First-principles data

Compound; Space group; Functional; Cell parameter a [angstrom]
tetragonal lead metastannate; #99; PBE; 4.120